Calculated properties

r2SCAN predicts that orthorhombic ordered Rb0.5Na2.5As (space group No. 71) has a volume of 31.8 Å^3/atom.